{"compound": "TiAl2", "space_group": "Pmmn", "system": "-0.75% biaxial strain in the (001) plane", "method": "r2SCAN meta-GGA", "density of electronic states g(E) within roughly 0.2 eV on either side of the Fermi level [states/eV per atom]": 0.644, "E(ε) − E(0) [meV atom⁻¹]": 1.280, "avg. in-plane stress (+ = tension) [GPa]": -1.508}
{"compound": "ordered Sr0.5Ca0.5PdAl2Si", "space_group": "C2", "system": "-1.2% biaxial strain in the (100) plane", "method": "DFT (PBEsol)", "density of electronic states g(E) within roughly 0.2 eV on either side of the Fermi level [states/eV per atom]": 0.292, "avg. in-plane stress (+ = tension) [GPa]": -1.953}